Relaxed structures from a DFT study of these cases:
- an O vacancy with added 2 H near the interface of amorphous HfO2 on amorphous SiO2
- an O vacancy near the interface of amorphous HfO2 on amorphous SiO2

They can include metastable forms and reference structures, such as a clean host or a free molecule. Learned potentials proposed many of the starting structures, and made any amorphous part.

A periodic cell (H2Hf40O149Si35, charge +2), relaxed in r2SCAN:
226
Lattice="11 0 0 0 11 0 0 0 24.3671" pbc="T T T"
O 7.035 3.717 0.087
Hf 8.046 7.378 0.099
Si 7.989 2.396 0.188
Hf 3.295 10.77 0.228
O 0.811 8.698 0.497
O 1.214 3.297 0.554
O 7.028 1.275 0.944
Hf 4.348 7.61 0.895
O 9.312 2.832 1.074
Hf 10.623 4.646 1.118
O 6.261 8.02 1.228
O 1.595 0.279 1.275
Hf 10.803 10.334 1.254
O 8.736 5.848 1.438
O 9.054 8.741 1.364
Hf 7.263 10.1 1.46
O 3.971 0.889 1.871
O 3.374 9.261 1.894
O 9.062 0.162 1.953
Hf 2.234 2.13 2.05
O 0.662 5.913 2.272
O 4.196 3.373 2.497
O 3.455 6.7 2.471
Hf 5.668 1.956 2.679
O 0.218 9.148 2.947
O 5.815 10.791 2.914
O 0.216 1.574 2.96
O 7.386 3.028 2.964
Hf 9.258 1.908 3.064
Hf 7.907 4.985 3.121
O 9.826 4.167 3.215
Hf 1.657 7.67 3.172
O 7.558 9.168 3.279
O 1.646 3.571 3.404
Hf 9.351 8.31 3.362
Hf 3.703 10.473 3.491
Hf 3.967 5.06 3.645
O 5.966 5.491 3.597
O 2.562 1.045 3.932
O 8.166 0.617 4.324
Hf 0.397 5.035 4.3
O 8.332 6.683 4.263
O 10.925 7.142 4.384
O 2.732 8.777 4.488
O 5.382 1.691 4.629
O 2.195 6.016 4.612
Hf 6.659 10.13 4.812
Hf 1.108 2.02 4.947
O 9.976 2.342 5.163
O 4.665 10.197 5.219
O 3.875 3.892 5.343
O 9.279 9.123 5.272
O 7.632 4.44 5.424
O 6.138 8.203 5.411
O 0.267 0.196 5.639
Hf 6.543 6.242 5.564
O 4.484 6.305 5.558
O 1.251 3.892 5.825
Hf 9.18 0.382 6.032
O 10.176 5.331 5.999
Hf 4.118 8.373 6.088
Hf 9.824 7.341 6.153
Hf 4.434 2.179 6.304
Hf 9.08 3.65 6.517
O 2.402 1.62 6.612
Hf 2.74 5.158 6.57
O 7.284 10.676 6.671
O 8.05 6.794 7.009
O 8.356 1.867 7.131
O 0.41 8.075 7.168
Hf 0.806 10.127 7.175
O 2.739 9.7 7.35
O 4.869 0.554 7.549
O 3.174 7.008 7.483
O 5.88 2.883 7.58
O 9.791 10.323 7.723
O 5.068 8.77 7.882
O 10.995 3.043 8.041
O 3.378 3.682 7.961
O 1.192 5.54 8.035
O 5.767 5.727 8.078
Hf 6.765 1.004 8.179
Hf 1.811 2.25 8.467
O 8.793 4.259 8.46
O 0.858 0.444 8.719
Hf 7.724 6.005 8.842
Hf 1.64 7.419 8.783
Hf 3.986 10.306 8.903
Hf 5.063 3.983 9.243
Hf 4.834 7.301 9.23
Hf 10.802 4.627 9.267
O 3.286 1.231 9.517
O 8.395 1.126 9.615
O 9.617 6.412 9.568
O 6.145 10.444 9.626
O 6.944 7.621 9.732
O 3.15 8.462 9.657
O 0.359 8.924 9.666
Hf 10.054 10.802 9.683
O 3.749 5.731 9.918
O 5.942 2.201 10.037
O 6.864 4.647 10.209
O 1.36 3.518 10.284
Hf 7.956 2.922 10.529
O 1.032 6.3 10.515
O 8.978 9.291 10.655
O 9.809 3.702 10.923
Hf 10.378 7.736 10.918
Hf 6.949 9.281 10.924
O 3.967 3.593 11.053
O 10.568 0.862 11.242
O 5.113 8.113 11.183
O 3.97 10.474 11.211
Hf 4.148 1.608 11.35
Hf 2.558 5.043 11.446
Hf 0.256 2.571 11.884
H 8.143 6.198 11.907
Si 4.283 9.173 12.11
H 8.69 0.046 12.189
O 8.603 6.999 12.206
O 2.321 1.764 12.308
O 7.74 10.873 12.325
O 7.795 2.459 12.413
O 0.23 7.933 12.646
O 5.465 1.288 12.797
O 0.972 4.319 12.947
O 3.429 5.883 13.005
O 5.687 9.534 12.988
Si 7.025 1.225 13.104
O 3.099 8.7 13.067
Si 1.8 1.345 13.834
O 0.293 1.889 13.767
Si 8.216 7.339 13.848
O 1.839 10.761 13.973
Si 0.064 7.63 14.215
Si 6.333 8.579 14.196
O 9.593 4.062 14.268
O 5.285 7.357 14.313
Si 0.183 4.514 14.402
O 7.787 5.902 14.415
Si 4.291 6.045 14.359
Si 2.396 9.333 14.401
O 9.502 8.023 14.532
O 5.092 4.644 14.587
O 0.254 6.106 14.615
O 7.382 1.049 14.651
O 2.79 2.057 14.866
O 1.163 8.495 14.995
Si 8.438 4.667 15.254
O 6.882 9.567 15.359
O 3.533 9.445 15.532
O 3.46 6.311 15.735
O 7.201 3.757 15.782
O 0.715 3.876 15.774
Si 7.588 10.983 15.841
Si 5.585 3.917 15.968
O 4.912 2.465 16.229
O 9.153 10.996 16.266
Si 3.369 2.003 16.38
O 9.239 5.245 16.518
O 0.286 1.473 16.863
O 3.082 0.546 16.983
Si 0.878 2.988 17.113
Si 3.401 9.981 17.064
O 6.805 0.401 17.175
O 5.057 4.836 17.207
Si 4.197 6.222 17.192
O 2.486 2.972 17.329
O 5.308 7.384 17.399
Si 9.981 0.715 17.479
O 4.782 9.867 17.804
O 2.384 9.059 17.904
Si 8.945 5.712 18.033
O 7.608 6.56 18.065
O 9.147 1.877 18.272
O 3.097 6.484 18.344
Si 6.182 10.408 18.276
O 0.152 3.538 18.46
O 10.179 6.617 18.511
Si 6.461 7.549 18.532
O 7.06 9.061 18.505
O 10.329 10.599 18.597
O 8.717 4.404 18.941
Si 2.606 7.893 19.022
Si 9.709 3.15 19.121
O 5.969 0.231 19.621
O 1.218 7.647 19.739
Si 10.68 7.268 19.891
O 5.934 7.149 20.015
Si 9.894 10.228 20.119
O 3.661 8.395 20.16
O 9.873 8.623 20.263
O 8.431 10.789 20.502
O 9.735 2.863 20.729
Si 7.037 0.553 20.765
O 7.24 2.142 20.807
Si 4.755 7.586 21.047
O 10.488 6.175 21.08
O 10.965 10.924 21.12
Si 8.398 2.881 21.654
O 3.986 6.311 21.683
O 7.864 4.354 22.037
O 6.356 0.072 22.14
O 5.433 8.558 22.183
Si 0.462 0.355 22.583
O 1.022 1.892 22.581
O 5.226 4.237 22.647
Si 10.692 6.591 22.633
O 1.07 7.509 22.567
O 2.622 4.138 22.768
Si 3.909 5.167 22.847
O 1.759 10.301 22.935
Si 6.128 9.761 23.017
O 8.549 2.057 23.062
Si 6.705 4.648 23.142
O 9.458 7.466 23.137
Si 1.991 2.832 23.497
O 6.772 6.188 23.541
Si 1.627 8.679 23.491
O 10.812 5.349 23.677
O 10.448 0.031 23.772
O 3.214 8.629 23.835
O 7.504 9.354 23.782
O 3.097 1.816 24.127
O 3.958 5.942 24.263
O 5.257 10.238 24.328

A periodic cell (H2Hf40O149Si35, charge +2), relaxed in r2SCAN:
226
Lattice="11 0 0 0 11 0 0 0 24.3671" pbc="T T T"
O 7.052 3.691 0.123
Hf 8.061 7.368 0.093
Si 8.027 2.375 0.192
Hf 3.288 10.735 0.242
O 0.826 8.641 0.46
O 1.231 3.289 0.554
O 7.069 1.232 0.919
Hf 4.373 7.589 0.906
O 9.352 2.819 1.068
Hf 10.647 4.653 1.105
Hf 10.817 10.256 1.206
O 1.579 0.255 1.297
O 8.763 5.779 1.333
O 6.288 8.024 1.258
O 9.075 8.704 1.378
Hf 7.307 10.081 1.47
O 3.976 0.846 1.866
O 3.37 9.226 1.905
O 9.137 0.159 1.955
Hf 2.267 2.134 2.049
O 0.641 5.947 2.288
O 4.227 3.316 2.427
O 3.461 6.682 2.471
Hf 5.702 1.916 2.625
O 7.43 2.96 2.929
O 0.254 9.12 2.936
O 5.845 10.774 2.883
O 0.304 1.701 2.991
Hf 7.888 4.933 2.993
Hf 9.322 1.905 3.066
O 9.841 4.176 3.202
Hf 1.706 7.667 3.194
O 7.638 9.22 3.31
O 1.814 3.68 3.378
Hf 9.398 8.301 3.401
O 5.936 5.439 3.469
Hf 3.708 10.463 3.499
Hf 3.895 4.973 3.588
O 2.62 1.077 3.951
O 8.304 6.654 4.084
O 8.245 0.616 4.338
Hf 0.403 5.061 4.298
O 10.944 7.146 4.461
O 2.74 8.795 4.512
O 5.452 1.675 4.591
O 2.216 6.036 4.618
Hf 6.687 10.184 4.803
Hf 1.152 2.05 4.964
O 10.015 2.357 5.163
O 4.692 10.213 5.2
O 3.909 3.91 5.335
O 7.592 4.433 5.319
O 9.347 9.067 5.331
Hf 6.576 6.294 5.354
O 6.175 8.252 5.351
O 0.328 0.211 5.606
O 4.549 6.315 5.579
O 1.27 3.923 5.811
O 10.163 5.322 5.99
Hf 9.253 0.385 6.051
Hf 4.172 8.377 6.114
Hf 4.472 2.178 6.24
Hf 9.883 7.331 6.26
Hf 9.012 3.669 6.431
O 2.456 1.666 6.608
Hf 2.772 5.185 6.582
O 7.356 10.656 6.669
O 7.984 6.734 6.933
O 8.403 1.864 7.126
Hf 0.922 10.07 7.088
O 2.867 9.759 7.243
O 0.48 8.046 7.252
O 4.916 0.579 7.472
O 5.933 2.884 7.529
O 3.144 7.042 7.464
O 9.913 10.323 7.714
O 5.108 8.713 7.91
O 3.405 3.718 7.978
Hf 6.804 0.992 8.139
O 0.036 2.965 8.07
O 1.215 5.508 8.057
O 5.629 5.716 8.303
O 8.818 4.28 8.36
Hf 1.856 2.231 8.49
O 1.047 0.33 8.655
Hf 7.656 5.959 8.792
Hf 1.742 7.328 8.931
Hf 4 10.391 8.871
Hf 5.136 3.884 9.186
Hf 10.782 4.59 9.208
O 9.594 6.471 9.365
Hf 4.84 7.381 9.357
O 3.391 1.311 9.524
O 6.085 10.485 9.493
O 8.454 1.018 9.606
O 3.176 8.633 9.654
Hf 10.176 10.774 9.666
O 6.931 7.542 9.796
O 0.416 8.828 9.768
O 6.008 2.156 10.017
O 3.374 6.084 9.994
O 6.953 4.553 10.193
O 1.363 3.53 10.305
Hf 7.988 2.792 10.568
O 0.844 6.213 10.581
O 9.038 9.275 10.562
Hf 10.268 7.645 10.811
Hf 7.025 9.404 10.782
O 9.79 3.712 10.887
O 10.893 0.926 11.05
O 4.02 3.72 10.954
O 5.196 8.343 11.323
O 3.977 10.617 11.329
Hf 4.172 1.702 11.415
Hf 2.501 5.029 11.457
H 8.049 6.202 11.81
Hf 0.228 2.622 11.895
O 8.584 6.937 12.156
Si 4.257 9.326 12.25
O 7.309 10.663 12.248
O 2.37 1.954 12.366
O 7.94 2.213 12.4
H 1.34 8.125 12.479
O 0.383 7.913 12.618
O 5.475 1.525 12.855
O 0.913 4.386 12.985
O 3.356 5.877 13.039
O 2.909 8.729 13.002
Si 7.004 1.043 13.054
O 5.252 9.659 13.503
Si 8.098 7.388 13.748
O 0.292 1.893 13.763
Si 1.833 1.464 13.86
O 1.994 10.883 14
Si 0.002 7.687 14.247
O 9.553 4.116 14.272
O 9.45 8.12 14.283
Si 6.191 8.584 14.285
Si 0.135 4.57 14.432
Si 4.221 5.995 14.394
O 7.764 5.976 14.432
O 5.259 7.26 14.381
Si 2.376 9.406 14.427
O 7.369 0.863 14.608
O 4.997 4.58 14.608
O 0.188 6.182 14.664
O 2.76 2.203 14.925
O 1.043 8.657 14.957
Si 8.387 4.712 15.252
O 6.946 9.399 15.484
O 3.455 9.347 15.602
O 7.16 3.782 15.761
O 0.682 3.932 15.797
O 3.381 6.272 15.767
Si 7.6 10.879 15.847
Si 5.545 3.905 15.991
O 4.891 2.457 16.325
O 9.163 10.956 16.284
Si 3.335 2.027 16.429
O 9.194 5.264 16.524
O 3.011 0.535 16.926
O 0.247 1.509 16.857
Si 0.839 3.019 17.127
Si 3.352 9.981 17.101
O 6.809 0.365 17.158
O 5.041 4.857 17.218
Si 4.147 6.222 17.212
O 2.44 2.974 17.391
O 5.231 7.413 17.419
Si 9.962 0.722 17.482
O 4.735 9.923 17.838
Si 8.883 5.721 18.038
O 7.542 6.563 18.042
O 2.347 9.075 17.97
O 9.114 1.878 18.275
Si 6.161 10.423 18.283
O 3.054 6.478 18.373
O 0.098 3.574 18.46
O 10.111 6.633 18.515
Si 6.404 7.551 18.537
O 7.003 9.06 18.546
O 10.335 10.615 18.602
O 8.655 4.407 18.939
Si 9.662 3.162 19.117
Si 2.573 7.885 19.062
O 5.976 0.275 19.615
O 1.171 7.636 19.746
Si 10.632 7.271 19.894
O 5.897 7.119 20.017
Si 9.893 10.238 20.118
O 3.626 8.371 20.207
O 9.838 8.634 20.267
O 8.441 10.825 20.506
O 9.718 2.88 20.723
Si 7.037 0.57 20.772
O 7.223 2.16 20.84
O 10.45 6.168 21.073
Si 4.743 7.563 21.069
O 10.991 10.908 21.107
Si 8.398 2.891 21.668
O 3.991 6.284 21.714
O 6.359 0.055 22.136
O 7.873 4.361 22.079
O 5.448 8.536 22.187
O 1.087 7.488 22.524
Si 0.481 0.329 22.573
O 1.032 1.867 22.584
Si 10.707 6.574 22.62
O 5.237 4.208 22.684
O 2.637 4.107 22.772
Si 3.917 5.139 22.874
O 1.778 10.273 22.93
Si 6.133 9.749 23.02
O 8.576 2.054 23.062
O 9.479 7.45 23.144
Si 6.709 4.634 23.183
Si 1.999 2.807 23.503
Si 1.654 8.641 23.463
O 6.75 6.175 23.584
O 10.862 5.335 23.656
O 10.453 10.988 23.743
O 3.233 8.591 23.834
O 7.513 9.344 23.784
O 3.095 1.785 24.142
O 3.959 5.912 24.292
O 5.248 10.217 24.321

A periodic cell (H2Hf40O149Si35, charge +2), relaxed in r2SCAN:
226
Lattice="11 0 0 0 11 0 0 0 24.3671" pbc="T T T"
O 7.045 3.72 0.093
Hf 8.034 7.383 0.105
Si 8.014 2.409 0.174
Hf 3.292 10.756 0.228
O 0.827 8.668 0.492
O 1.206 3.311 0.554
O 7.061 1.274 0.92
Hf 4.351 7.594 0.904
O 9.33 2.846 1.068
Hf 10.62 4.661 1.116
O 6.259 8.038 1.232
Hf 10.812 10.298 1.238
O 1.595 0.265 1.297
O 8.731 5.864 1.447
O 9.066 8.739 1.356
Hf 7.293 10.112 1.455
O 9.102 0.172 1.944
O 3.985 0.883 1.856
O 3.386 9.255 1.886
Hf 2.253 2.144 2.038
O 0.657 5.928 2.277
O 4.219 3.36 2.476
O 3.459 6.704 2.494
Hf 5.691 1.95 2.659
O 0.215 9.125 2.941
O 5.837 10.789 2.892
O 0.259 1.657 2.952
O 7.409 3.016 2.954
Hf 9.286 1.919 3.052
Hf 7.892 4.983 3.123
O 9.834 4.179 3.212
Hf 1.657 7.663 3.181
O 7.589 9.171 3.269
O 1.731 3.625 3.405
Hf 9.358 8.274 3.359
Hf 3.713 10.483 3.47
Hf 3.94 5.03 3.642
O 5.953 5.465 3.594
O 2.597 1.069 3.92
O 8.187 0.614 4.302
Hf 0.398 5.043 4.306
O 8.332 6.663 4.272
O 10.932 7.134 4.408
O 2.688 8.819 4.497
O 5.406 1.679 4.609
O 2.195 6.025 4.635
Hf 6.678 10.117 4.794
Hf 1.139 2.039 4.932
O 9.996 2.348 5.153
O 4.681 10.183 5.186
O 9.303 9.095 5.264
O 3.888 3.878 5.354
O 7.615 4.421 5.403
O 6.143 8.182 5.351
O 0.294 0.198 5.513
Hf 6.532 6.227 5.578
O 4.476 6.297 5.551
O 1.249 3.898 5.834
Hf 9.216 0.378 5.997
O 10.17 5.321 6.002
Hf 4.118 8.362 6.047
Hf 9.822 7.33 6.184
Hf 4.457 2.15 6.285
Hf 9.055 3.639 6.483
O 2.429 1.604 6.594
Hf 2.747 5.131 6.583
O 7.327 10.643 6.65
O 8.039 6.784 7.034
Hf 0.896 10.088 7.002
O 8.377 1.841 7.115
O 0.44 8.053 7.187
O 2.801 9.633 7.337
O 4.885 0.522 7.524
O 3.208 6.97 7.508
O 5.903 2.826 7.577
O 9.911 10.314 7.626
O 5.114 8.724 7.793
O 3.389 3.641 7.969
O 5.786 5.644 7.995
O 0.056 2.972 8.088
O 1.214 5.541 8.074
Hf 6.788 0.942 8.168
O 8.85 4.26 8.413
Hf 1.87 2.182 8.492
O 0.985 0.346 8.57
Hf 1.665 7.428 8.829
Hf 7.717 5.934 8.863
Hf 4.058 10.275 8.91
Hf 4.826 7.222 9.067
Hf 5.098 3.894 9.241
Hf 10.823 4.578 9.25
O 9.639 6.424 9.493
O 6.136 10.343 9.545
O 8.46 1.085 9.583
O 3.323 1.155 9.564
Hf 10.18 10.846 9.569
O 3.261 8.435 9.678
O 6.755 7.462 9.774
O 0.432 8.893 9.757
O 3.789 5.716 9.94
O 5.965 2.111 10.04
O 6.878 4.531 10.15
O 9.029 9.297 10.232
O 1.39 3.525 10.312
Hf 7.968 2.799 10.581
O 1.036 6.319 10.567
Hf 7.165 9.233 10.83
O 9.808 3.664 10.906
Hf 10.264 7.718 10.855
O 10.916 0.885 11.043
O 3.997 3.56 11.042
O 4.069 10.437 11.331
Hf 4.186 1.583 11.419
Hf 2.577 5.004 11.428
O 5.104 8.102 11.588
Hf 0.258 2.575 11.896
O 8.508 7.598 12.022
H 5.152 7.255 12.064
O 7.364 10.566 12.248
O 2.373 1.771 12.378
O 7.927 2.143 12.385
Si 4.249 9.296 12.429
H 1.31 8.111 12.533
O 0.347 7.966 12.677
O 5.485 1.39 12.859
Si 7.028 0.95 13.048
O 1.028 4.332 12.964
O 3.451 5.944 12.969
O 2.889 8.741 13.142
Si 8.142 7.478 13.614
O 5.286 9.655 13.617
O 0.305 1.918 13.785
Si 1.825 1.415 13.898
O 7.862 5.939 14.06
O 9.622 4.085 14.242
O 1.858 10.842 14.157
Si 10.989 7.649 14.313
Si 0.203 4.52 14.4
Si 4.235 6.005 14.384
O 5.31 7.239 14.385
O 9.449 8.049 14.437
Si 6.267 8.57 14.372
O 7.409 0.796 14.601
O 4.958 4.567 14.573
O 0.277 6.13 14.592
Si 2.318 9.384 14.565
O 2.803 2.158 14.919
Si 8.411 4.797 15.085
O 1.03 8.574 15.084
O 6.971 9.382 15.595
O 7.186 3.883 15.651
O 3.393 6.305 15.747
O 3.446 9.36 15.688
O 0.718 3.92 15.794
Si 5.581 3.941 15.947
Si 7.634 10.869 15.885
O 4.95 2.487 16.301
O 9.199 10.958 16.307
Si 3.397 2.049 16.424
O 9.129 5.474 16.362
O 0.312 1.498 16.869
O 3.09 0.579 16.988
Si 0.895 3.015 17.125
O 6.828 0.391 17.178
O 5.074 4.898 17.172
Si 4.176 6.263 17.19
Si 3.369 10.018 17.176
O 2.499 3.009 17.371
O 5.274 7.441 17.393
Si 10.02 0.716 17.491
Si 8.895 5.765 17.933
O 4.756 9.912 17.899
O 2.333 9.143 18.039
O 7.562 6.598 18.098
O 9.171 1.866 18.282
Si 6.183 10.447 18.306
O 3.088 6.534 18.351
O 0.151 3.576 18.451
O 10.143 6.619 18.475
Si 6.415 7.586 18.549
O 7.029 9.088 18.579
O 10.39 10.609 18.61
O 8.683 4.396 18.753
Si 9.693 3.188 19.072
Si 2.57 7.91 19.08
O 5.987 0.309 19.628
O 1.177 7.596 19.751
Si 10.629 7.255 19.871
O 5.867 7.149 20.013
Si 9.908 10.232 20.113
O 3.601 8.399 20.24
O 9.844 8.626 20.239
O 8.458 10.835 20.485
O 9.715 2.978 20.69
Si 7.065 0.594 20.769
O 7.25 2.183 20.822
O 10.427 6.174 21.07
Si 4.729 7.591 21.08
O 10.985 10.899 21.126
Si 8.405 2.944 21.646
O 3.979 6.311 21.728
O 7.845 4.403 22.045
O 6.396 0.084 22.139
O 5.445 8.569 22.186
O 1.046 7.507 22.549
Si 0.469 0.34 22.587
O 1.013 1.882 22.584
Si 10.663 6.594 22.618
O 5.213 4.226 22.673
O 2.609 4.13 22.765
Si 3.894 5.155 22.874
O 1.768 10.289 22.946
O 8.592 2.111 23.046
Si 6.137 9.778 23.013
O 9.432 7.47 23.13
Si 6.688 4.659 23.161
Si 1.975 2.83 23.5
Si 1.636 8.655 23.482
O 6.73 6.196 23.578
O 10.792 5.357 23.669
O 10.447 0.009 23.765
O 3.222 8.601 23.829
O 7.506 9.364 23.789
O 3.075 1.816 24.144
O 3.932 5.912 24.3
O 5.25 10.264 24.305

A periodic cell (H2Hf40O149Si35, charge +2), relaxed in r2SCAN:
226
Lattice="11 0 0 0 11 0 0 0 24.3671" pbc="T T T"
O 7.045 3.727 0.101
Hf 8.03 7.389 0.117
Si 8.008 2.414 0.19
Hf 3.287 10.767 0.24
O 0.816 8.684 0.51
O 1.198 3.317 0.566
O 7.052 1.286 0.943
Hf 4.343 7.603 0.908
O 9.321 2.85 1.09
Hf 10.612 4.664 1.135
O 6.249 8.044 1.236
O 1.589 0.277 1.308
Hf 10.801 10.319 1.256
O 9.057 8.753 1.367
O 8.718 5.891 1.498
Hf 7.277 10.116 1.468
O 3.979 0.897 1.875
O 3.385 9.269 1.898
O 9.082 0.176 1.968
Hf 2.24 2.146 2.052
O 0.656 5.927 2.29
O 4.213 3.38 2.5
O 3.458 6.708 2.498
Hf 5.683 1.964 2.677
O 5.833 10.797 2.915
O 0.233 1.639 2.97
O 7.396 3.04 2.986
O 0.207 9.137 2.955
Hf 9.266 1.926 3.077
O 9.827 4.183 3.236
Hf 7.894 5.004 3.18
Hf 1.652 7.67 3.186
O 7.567 9.159 3.281
O 1.691 3.608 3.42
Hf 9.35 8.287 3.367
Hf 3.715 10.49 3.486
Hf 3.955 5.051 3.665
O 5.958 5.49 3.653
O 2.579 1.066 3.937
O 8.166 0.618 4.33
Hf 0.393 5.047 4.321
O 8.347 6.682 4.34
O 10.932 7.143 4.413
O 2.699 8.813 4.5
O 5.383 1.689 4.622
O 2.193 6.026 4.638
Hf 6.678 10.107 4.821
Hf 1.121 2.045 4.943
O 9.975 2.357 5.185
O 4.683 10.188 5.206
O 9.284 9.117 5.275
O 3.878 3.885 5.367
O 6.138 8.18 5.408
O 0.263 0.206 5.539
O 7.622 4.443 5.463
O 4.46 6.304 5.587
Hf 6.516 6.227 5.66
O 1.241 3.903 5.847
Hf 9.186 0.39 6.027
O 10.167 5.329 6.028
Hf 4.104 8.375 6.075
Hf 9.794 7.329 6.172
Hf 4.439 2.154 6.298
Hf 9.065 3.648 6.544
O 2.406 1.612 6.613
Hf 2.736 5.149 6.59
O 7.315 10.638 6.692
Hf 0.866 10.118 7.03
O 8.336 1.858 7.131
O 8.046 6.826 7.097
O 0.392 8.09 7.207
O 2.779 9.688 7.306
O 3.157 7 7.509
O 4.89 0.53 7.554
O 5.881 2.848 7.578
O 9.876 10.33 7.68
O 5.081 8.742 7.843
O 3.37 3.658 7.974
O 5.777 5.699 8.016
O 0.023 3.007 8.102
O 1.186 5.552 8.058
Hf 6.775 0.966 8.215
Hf 1.85 2.23 8.501
O 8.805 4.258 8.486
O 0.947 0.387 8.602
Hf 1.6 7.436 8.808
Hf 7.707 5.995 8.938
Hf 4.018 10.285 8.912
Hf 4.788 7.248 9.138
H 8.668 8.991 9.084
Hf 5.086 3.916 9.239
Hf 10.807 4.623 9.287
O 8.489 1.144 9.591
O 3.314 1.191 9.556
O 9.616 6.427 9.57
O 3.154 8.464 9.619
Hf 10.198 10.901 9.625
O 6.098 10.35 9.682
O 6.743 7.534 9.815
O 0.334 8.94 9.819
O 3.745 5.686 9.912
O 5.988 2.144 10.016
O 8.817 9.263 10.006
O 6.833 4.59 10.183
O 1.387 3.533 10.325
Hf 7.994 2.894 10.533
O 1.008 6.282 10.537
O 9.833 3.72 10.946
Hf 10.372 7.679 11.002
O 10.922 0.919 11.093
O 4.011 3.546 11.054
Hf 7.005 9.251 11.071
O 3.963 10.383 11.258
Hf 4.199 1.558 11.399
Hf 2.578 4.981 11.431
O 4.787 7.829 11.415
Hf 0.258 2.616 11.948
H 4.564 7.008 11.942
O 8.514 7.729 12.039
O 7.761 10.698 12.169
Si 4.184 9.159 12.254
O 2.405 1.783 12.379
O 7.939 2.311 12.366
O 5.591 1.225 12.732
O 0.277 7.802 12.709
O 3.577 5.954 12.902
Si 7.181 1.006 12.971
O 1.1 4.34 13.006
O 5.628 9.437 13.038
O 3.009 8.693 13.207
Si 8.242 7.443 13.646
O 0.338 1.902 13.802
Si 1.857 1.386 13.89
O 7.926 5.88 13.979
O 1.889 10.811 14.09
O 9.702 4.076 14.245
Si 0.053 7.604 14.292
Si 6.358 8.525 14.259
Si 4.297 6.022 14.362
O 5.32 7.296 14.392
O 7.487 0.891 14.547
Si 0.275 4.531 14.457
O 5.024 4.588 14.546
Si 2.339 9.358 14.54
O 9.489 7.954 14.557
O 0.378 6.109 14.729
O 2.833 2.115 14.923
Si 8.458 4.771 15.055
O 1.06 8.571 15.086
O 6.867 9.509 15.432
O 7.228 3.858 15.617
O 3.503 9.401 15.644
O 3.435 6.292 15.717
O 0.752 3.854 15.826
Si 7.625 10.93 15.821
Si 5.625 3.936 15.921
O 4.981 2.488 16.267
O 9.125 5.466 16.35
O 9.178 10.949 16.3
Si 3.435 2.03 16.426
O 0.334 1.443 16.893
O 3.15 0.566 17.009
O 6.797 0.408 17.116
O 5.113 4.886 17.148
Si 0.927 2.957 17.155
Si 4.215 6.252 17.165
Si 3.409 9.997 17.153
O 2.535 2.971 17.389
O 5.316 7.425 17.368
Si 10.021 0.677 17.493
Si 8.912 5.74 17.926
O 4.781 9.869 17.907
O 2.36 9.111 17.994
O 7.582 6.568 18.132
O 9.181 1.829 18.293
O 3.128 6.52 18.329
Si 6.21 10.44 18.259
O 0.183 3.516 18.482
O 10.16 6.585 18.481
Si 6.449 7.593 18.528
O 7.086 9.09 18.49
O 10.378 10.564 18.609
O 8.712 4.36 18.732
Si 9.71 3.152 19.08
Si 2.589 7.891 19.052
O 6.031 0.29 19.59
O 1.198 7.566 19.726
Si 10.651 7.228 19.87
O 5.892 7.21 20.004
Si 9.917 10.205 20.122
O 3.599 8.395 20.227
O 9.873 8.599 20.256
O 8.467 10.797 20.51
O 9.715 2.959 20.701
Si 7.076 0.568 20.761
O 7.258 2.158 20.825
O 10.45 6.16 21.083
Si 4.734 7.601 21.07
O 10.988 10.896 21.132
Si 8.402 2.929 21.654
O 3.998 6.305 21.706
O 7.838 4.389 22.044
O 6.376 0.068 22.12
O 5.425 8.563 22.206
Si 0.463 0.347 22.594
O 1.01 1.889 22.594
Si 10.66 6.599 22.629
O 1.04 7.518 22.565
O 5.212 4.227 22.683
O 2.606 4.138 22.774
Si 3.896 5.163 22.867
Si 6.126 9.777 23.019
O 1.762 10.3 22.96
O 8.585 2.107 23.063
O 9.424 7.473 23.135
Si 6.689 4.658 23.164
Si 1.97 2.839 23.511
Si 1.624 8.669 23.498
O 6.743 6.194 23.581
O 10.779 5.369 23.694
O 10.443 0.02 23.777
O 3.21 8.616 23.845
O 7.496 9.369 23.798
O 3.07 1.827 24.16
O 3.931 5.933 24.287
O 5.246 10.278 24.312
